DFT results

| Crystal | Space group | System | Functional | Phononic part of the thermal conductivity for heat flow along the crystallographic a axis [W/(m K)] | κL along b [W/(m K)] | κL,c [W/(m K)] |
|---|---|---|---|---|---|---|
| Ca3InP3 | Pnma | at 300 K | r²SCAN | 1.6 | 3.3 | 1.8 |